DFT results

At the DFT-HSE06 level, Te on Sb's site in TaRuSb [F-43m] (remark: further charges may be stable) shows a transition level above valence band (+1/0) of 1.29 eV and a transition level below conduction band (+1/0) of 0.00 eV.
At the DFT-HSE06 level, tellurium on the zinc site in Zn2MoO4(TeO3) [P21] (site 2a at 0.02 0 0.26) shows a transition level above valence band (+4/+2) of 0.91 eV, a transition level below conduction band (+4/+2) of 3.89 eV, a transition level above valence band (+2/0) of 3.07 eV, a transition level below conduction band (+2/0) of 1.73 eV, a transition level above valence band (0/-2) of 4.01 eV and a transition level below conduction band (0/-2) of 0.79 eV.